Calculated properties

| Formula | Space group | Case | Theory | Remark | Result | experiment |
|---|---|---|---|---|---|---|
| GaAgI4 | I-4 | - | r2SCAN+rVV10 | - | calculated density 4.95 g/cm^3; decomposition energy (negative if stable) -27 meV atom⁻¹; atomisation energy per atom 2.48 eV per atom | - |
| CrTh2N3 | Immm | - | r2SCAN | - | net magnetic moment μ 0.00 μ_B/atom | - |
| KLiFe2O4 | Ama2 | - | r2SCAN | - | formation energy -1.84 eV per atom | - |
| Li2Mn3O7B2 | Cc | - | PBEsol+DMFT at 600 K, paramagnetic | - | maximum root-mean-square z component of the instantaneous local moment in DMFT 4.86 Bohr magnetons; largest long-time local moment (z component, paramagnetic DMFT) 4.8 Bohr magnetons; paramagnetic DFT+DMFT gap 4.1 eV | - |
| VNbGeC | P-3m1 | - | r2SCAN | - | formation energy -0.53 eV per atom | - |
| GaBiO3 | Cm | gap: HSE06, wavelength: 589, thickness: 500 | an independent-particle absorption spectrum (r2SCAN+rVV10, shifted to HSE06's gap) | - | Abbe value 23.1 | - |
| AlTl2NaF6 | Fm-3m | - | r2SCAN+rVV10 | - | net magnetic moment μ 0.00 μ_B/atom | - |
| molybdenum tetrachloride (MoCl4) | P-1 | - | r2SCAN+U+rVV10 | - | net magnetic moment μ 0.00 μ_B/atom | - |
| Ir2V2Ti3Ge | P-4m2 | - | PBE | - | maximum local magnetic moment 1.53 Bohr magnetons; saturation magnetic polarisation Js 0.38 T; magnitude of the spin polarisation P at the Fermi energy 83 %; ferromagnetic stabilization energy relative to the lowest competing magnetic order 43 meV per magnetic atom | - |
| Bi2B6O9S3 | P-1 | - | r2SCAN+rVV10 | - | calculated density 4.32 g/cm^3; decomposition energy (negative if stable) 61 meV atom⁻¹; atomisation energy per atom 5.88 eV per atom | - |
| In5RuLa | P4/mmm | - | r2SCAN | - | K0 74 GPa | - |
| GaNiTi | P-62m | - | r2SCAN | the magnetic order is undecided | net magnetic moment μ 0.00 μ_B/atom | - |
| MnCoCuSn | F-43m | - | r2SCAN | - | calculated density 8.59 g/cm^3; decomposition energy (negative if stable) 98 meV atom⁻¹; atomisation energy per atom 3.78 eV per atom; total DOS at the Fermi energy 0.46 per eV per atom | - |
| Be2NaRbF6 | P2_1 | - | r2SCAN | - | calculated density 2.70 g/cm^3; decomposition energy (negative if stable) 23 meV atom⁻¹; atomisation energy per atom 4.80 eV per atom | - |
| U4ON3 | Pm-3m | - | r2SCAN | - | magnitude of the spin polarisation P at the Fermi energy 55 % | - |
| BaMn(CO3)2 | R-3 | - | r2SCAN | - | calculated density 4.02 g/cm^3; decomposition energy (negative if stable) 13 meV atom⁻¹; atomisation energy per atom 5.84 eV per atom | - |
| Mg3B2O2 | R-3m | - | PBE | - | volume per atom 9.7 A^3/atom | - |
| In2LiSbO6 | R3 | - | r2SCAN | - | volume per atom 11.8 A^3/atom | - |
| dicalcium aluminate (Ca2Al2O5) | Pbam | - | r2SCAN | - | formation energy -3.24 eV per atom | Ca2Al2O5 (phase not stated): formation enthalpy -704 kcal/mol, or -3.39 eV/atom (298 K) |
| calcium hydroxide (Ca(OH)2) | Pca2_1 | - | r2SCAN+D3 | - | net magnetic moment μ 0.00 μ_B/atom | - |
| Mn5KO10 | P2_1/c | - | r2SCAN+U | - | volume per atom 14.8 A^3/atom | - |
| CdRhY4 | F-43m | - | r2SCAN | - | net magnetic moment μ 0.00 μ_B/atom | - |
| Ni3Si2Te4 | R-3m | - | r2SCAN+rVV10 | - | net magnetic moment μ 0.00 μ_B/atom | - |
| Ga3Rh2La | Cmmm | - | PBE | - | net magnetic moment μ 0.00 μ_B/atom | - |
| Pt2TeCl2 | Imm2 | - | rev-vdW-DF2 | - | net magnetic moment μ 0.00 μ_B/atom | - |
| Mn2Rb2HCl5 | P4/mmm | - | r2SCAN+U+rVV10 | - | net magnetic moment μ 0.00 μ_B/atom | - |
| Ba6Cr5SiO16 | R3 | - | r2SCAN | the magnetic order is undecided | maximum local magnetic moment 2.34 Bohr magnetons; saturation magnetic polarisation Js 0.00 T; ferromagnetic stabilization energy relative to the lowest competing magnetic order -121 meV per magnetic atom | - |
| Ba4Co2Fe2O9 | P2 | - | the learned potential PET-OMATPES, at its own relaxed structure and not DFT's | - | MLIP-relaxed volume 15.18 A^3/atom; formation energy from a machine learning potential at its own optimized geometries -2.110 eV per atom; energy relative to competing phases from a machine-learning potential at its own optimized geometries 76 meV atom⁻¹ | - |
| CsSnBr3 | P21/c | - | r2SCAN+rVV10 | - | formation energy -1.36 eV per atom | - |
| NdNaTe2 | I4_1/amd | - | r2SCAN+rVV10 | - | calculated density 5.35 g/cm^3; decomposition energy (negative if stable) 23 meV atom⁻¹ | - |
| K2PdBrF3 | Amm2 | - | r2SCAN | - | high-frequency dielectric constant ε∞ (r2SCAN) 2.86 | - |
| Cr2Ca2Si2C | I4/mmm | - | r2SCAN+rVV10 | - | formation energy -0.33 eV per atom | - |